Calculated properties

- TiMoRu2 [Cmcm]: r2SCAN enthalpy of formation -0.3 eV atom⁻¹
- TiMnRhSn [F-43m]: PBEsol enthalpy of formation -0.5 eV atom⁻¹
- MgLaCu2 [R-3m]: MS-B86bl enthalpy of formation -0.2 eV atom⁻¹
- CaZnAl [P-62m]: HSE06 enthalpy of formation -0.3 eV atom⁻¹
- CsGaC2S6 [R-3]: PBEsol enthalpy of formation -0.2 eV atom⁻¹
- YPt2NiB [P4/mmm]: PET-OMat-S (machine-learned potential) enthalpy of formation -0.7 eV atom⁻¹
- Fe3GaPb2 [P6/mmm]: LAK (remark: doubtful: it includes the strain energy of another functional's geometry) enthalpy of formation 0.4 eV atom⁻¹
- PbSe2 [I4/mcm]: TPSS enthalpy of formation -0.4 eV atom⁻¹
- VNb3CN3 [P3m1]: r2SCAN enthalpy of formation -1.0 eV atom⁻¹
- ZrMnAu4 [C2/m]: LDA (remark: doubtful: it includes the strain energy of another functional's geometry) enthalpy of formation -0.2 eV atom⁻¹
- SrAu2CuSn [I-4m2]: PBEsol enthalpy of formation -0.4 eV atom⁻¹
- BaPb3Sb2O [I4mm]: HSE06 enthalpy of formation -0.6 eV atom⁻¹
- Pd2P4SO11 [P2]: MACE-MPA-0 (machine-learned potential) enthalpy of formation -1.7 eV atom⁻¹
- ScPd5Si [P4/mmm]: HSE06 (remark: doubtful: it includes the strain energy of another functional's geometry) enthalpy of formation -1.0 eV atom⁻¹
- Mn2FeCoAs8 [C2/m]: MACE-MPA-0 (machine-learned potential) enthalpy of formation -0.3 eV atom⁻¹
- Pt3Pd3Ag3In2Si [Cmm2]: PBEsol enthalpy of formation -0.3 eV atom⁻¹
- LiRuAs2O6 [R3]: HSE06 (remark: not the ground state; doubtful) enthalpy of formation -1.2 eV atom⁻¹
- PtGaAl2 [Cmcm]: PBEsol enthalpy of formation -0.6 eV atom⁻¹
- SnPt2S2Se4 [C2/m]: LDA (remark: doubtful: it includes the strain energy of another functional's geometry) enthalpy of formation -0.5 eV atom⁻¹
- BeCdGe2As4 [I-4]: PET-OMat-S (machine-learned potential) enthalpy of formation -0.1 eV atom⁻¹
- δ-WN: LDA enthalpy of formation -0.5 eV atom⁻¹; vs measured: formation enthalpy = -24.5 kJ/mol (δ, WC-type, 298 K)
- FeIr2Cd3 [P4/mmm]: r2SCAN (remark: not the ground state) enthalpy of formation 0.3 eV atom⁻¹
- A15 V3Si [Pm-3n]: HSE06 enthalpy of formation -0.6 eV atom⁻¹; vs measured: formation enthalpy = -36.9 kcal/mol (298 K)
- Au3Cu [P6_3/mmc]: r2SCAN enthalpy of formation 0.0 eV atom⁻¹; vs measured: Au3Cu (phase not stated): formation enthalpy = -16.1 kJ/mol (298 K)